Simulation summary

With HSE06 on r2SCAN geometries, we obtain for an O atom (bonded to 2 In and 2 Zn; 3.89 Å from the defect) at interstitial H (charge +1; as a hydroxyl; nearest metals In at 2.6 Å, Zn at 2.6 Å, Ga at 2.7 Å, In at 2.8 Å and Zn at 2.8 Å) in low-density amorphous structure of InGaZnO4 at 5.24 grams per cubic centimetre (remark: such values missed their lab check; a learned potential made the glass) a ¹⁷O quadrupole coupling constant (C_Q) of -1.77 MHz.